NaGeCl3 [R3c] by DFT (PBEsol) (remark: doubtful) -> average electron effective mass 0.81 mₑ
CaAlGaSe4 [Ama2] by MS2 (remark: doubtful: it includes the strain energy of another functional's geometry) -> ΔE_f -1.19 eV per atom
Sc3AsS2Se4 [Cm], +2.25% uniaxial strain parallel to [010] by r²SCAN+D3(BJ) -> strain energy per atom 3.644 meV/atom, tension-positive uniaxial stress 2.262 GPa
ScIn2SbTe6 [Pm] by DFT (r2SCAN) -> calculated energy gap 0.73 eV